DFT results

DFT-LDA gives Rb2Ag2HfSe4 (C222) (remark: doubtful: it includes the strain energy of another functional's geometry) a formation enthalpy of -1.0 eV/atom.